First-principles data

ωB97M-V/SMD//B3LYP-D4 with no outer waters gives aqueous-phase [Al(C8H4O4)(H2O)4]+ (octahedral, singlet, ligand bound by 2 carboxyl O; ligand, in any protonation state: phthalate) a Wiberg bond order from Al to the ligand's carboxyl O of 0.46, a lowest Wiberg bond order from Al to water of 0.34 and a highest Wiberg bond order from Al to water of 0.35.